Computed values

formula, symmetry, system, experiment, theory, remark, result
NbW6, #12, -, -, MACE-MPA-0 (machine-learned potential), -, min. optical phonon freq. at Γ (imag. as negative) 96.74 cm^-1
InGa2AlSb4, #82, -, -, MACE-MPA-0 (machine-learned potential), -, polycrystalline shear modulus in the Voigt-Reuss-Hill approximation 23.35 GPa; E_VRH 60.28 GPa; C11 67.60 GPa; C12 38.42 GPa; C13 38.50 GPa; C33 66.09 GPa
YPd2Zn, #51, -, -, WC, doubtful: it includes the strain energy of another functional's geometry, E_f -0.7 eV per atom
MgMnZn2N, #123, -, -, OFR2, not the ground state, calculated band gap 0.0 eV
TiWNiAl5, #3, [010] axis strained uniaxially by +1.5%, -, DFT (r2SCAN), -, maximum first-shell bond length around nickel 2.884 angstrom; average Poisson strain -0.245 %
Bi2S3, #11, -, Bi2S3 (Pnma): band gap = 1.33 eV, DD-r2SCANH, -, calculated band gap 1.8 eV
Cu2SnSb, #38, -, -, DFT (PBEsol), doubtful, electronic density of states near the Fermi level (within about 0.4 eV) 0.426 states/eV per atom
LiZnCdGaSe4, I-4, +1.5% biaxial strain in the (110) plane, -, GLLB-SC, -, directional harmonic mean hole mass ⟨1/mh*⟩⁻¹ 0.436 mₑ
MoGaF6, #225, -, -, DFT (r2SCAN), -, electron effective mass 0.64 mₑ
HfZrSbP, #187, in the HfZrAsP lattice, -, PET-MAD-S 1.6 (machine-learned potential), -, C44 165.3 GPa; Poisson's ratio νH in the Hill approximation 0.272; aggregate compressional wave velocity VP 5.521 km/s; polycrystalline shear wave velocity 3.091 km/s; Debye temperature (elastic) 383.6 K
Hg4SSeTe2, #82, under biaxial strain of +2.4% in the (100) plane, -, DFT (r2SCAN), -, E_strained − E_unstrained 3.908 meV per atom; average in-plane stress (σxx + σyy)/2 (tensile > 0) 0.837 GPa
Ge2Te5, C2/m, -, -, DFT (r2SCAN), -, "density 5.582 g/cc; average nearest-neighbour interatomic distance 2.742 angstrom; lattice parameter a 14.03 angstrom; cell length b 4.171 angstrom; unit cell dimension c 9.872 angstrom; ∠(a, c) of the conventional cell 126.2 deg"